First-principles data

Formula  Space group  Case  Functional  Remark  Result
IrNi3Si4  Pm  -  PBE  -  density of states within about 0.2 eV of the Fermi energy 0.276 states/eV per atom
HfWO4  P4/mmm  [001] axis strained uniaxially by -0.75%  revPBE  -  density of states within about 0.2 eV of the Fermi energy 0.640 states/eV per atom
Na4TaO4  I4/m  -  PBE  doubtful  density of states within about 0.2 eV of the Fermi energy 0.052 states/eV per atom
InCu2  P6/mmm  -  PBE  -  density of states within about 0.2 eV of the Fermi energy 0.253 states/eV per atom; ⟨v_F⟩ 10.35 10⁵ m/s
TaW2Mo2C5  P3m1  -  r2SCAN  -  density of states within about 0.2 eV of the Fermi energy 0.267 states/eV per atom
AuBiSe2  P3m1  -  revPBE+D3(BJ)  -  density of states within about 0.2 eV of the Fermi energy 0.317 states/eV per atom; ⟨v_F⟩ 3.898 10⁵ m/s
Sr2TiFeO6  P4/mmm  -  PBE  -  density of states within about 0.2 eV of the Fermi energy 0.163 states/eV per atom; spin polarization near E_F -44.70 %; largest local magnetic moment (spin contribution) 2.860 Bohr magnetons
Ge2Au2Te5  P-3m1  -  LDA  -  density of states within about 0.2 eV of the Fermi energy 0.386 states/eV per atom
Co3In2  P-3m1  -  vdW-DF-cx  not the ground state; doubtful  density of states within about 0.2 eV of the Fermi energy 1.236 states/eV per atom
GaAlNP  Pmm2  +0.5% isotropic strain within the (001) plane  PBEsol  doubtful  density of states within about 0.2 eV of the Fermi energy 0.035 states/eV per atom
TiMoN  I-4m2  -  PBE  -  density of states within about 0.2 eV of the Fermi energy 0.567 states/eV per atom; direction-averaged Drude plasma frequency 2.932 eV; ω_p (basal plane) 2.988 eV; intraband plasma frequency ω_p (E ∥ c) 2.815 eV; direction-averaged resistivity scaling figure of merit (ρ_0λ) 17.87 10⁻¹⁶ Ω m²; resistivity–mean free path product in the basal plane 18.29 10⁻¹⁶ Ω m²
RuSi2  Fm-3m  cell parameters taken from NiSi2  vdW-DF-cx  -  density of states within about 0.2 eV of the Fermi energy 0.632 states/eV per atom; ⟨v_F⟩ 6.311 10⁵ m/s